Simulation summary

lithium tellurate (C2/c, No. 15) by r2SCAN+rVV10 -> bulk elastic modulus 78 GPa
NbPdTe$_5$ (Cmcm, No. 63) by r2SCAN+rVV10 -> shear modulus μ 17 GPa, Young's modulus 43 GPa